Calculated properties

Compound; Space group; Method; Result
NiPtMo; Imm2; GGA-PBEsol; "ρ_calc 14.37 g cm⁻³; average nearest-neighbor distance 2.621 Å; a-axis lattice constant 2.697 Å; lattice constant b 3.756 Å; c 7.983 Å; ⟨d⟩ from the Mo site to its 12 NNs 2.670 Å"
Al3Y2Cd3; P-6m2; PW91; ΔE_f 0.03 eV/atom